Simulation summary

Ta2AlC [P63/mmc], Mo(Al) by DFT-r2SCAN -> magnetic moment of Mo 0 μB, relaxation volume 2.9 Å³, shortest Mo-Ta distance 2.86 Å, shortest Mo-Al distance 3.00 Å
rhodium [Fm-3m], foreign Mo atom on the (111) crystal face, surface: vicinal (332) (unreconstructed), step: B (close-packed, triangular microfacet), terrace width: 12.3 Å, coverage: 1 Mo/8.0 Å of step, configuration: step-attached adatom by DFT-PBEsol -> magnetic moment of Mo 0.0 μB